formula; symmetry; case; method; average electron effective mass [m_0]
delafossite ScCuO2; R-3m, #166; -; PBEsol+D3(BJ)-ATM; 0.62
W4SSe7; P3m1, #156; +0.8% biaxial strain in the (0001) plane; rev-vdW-DF2; 0.48
BaSrHfZrO6; P2/m, #10; at 4 GPa; LDA; 0.49
Li3SrAlTe4; P-43m, #215; +2% biaxial strain in the (001) plane, other dimensions held; r²SCAN; 0.33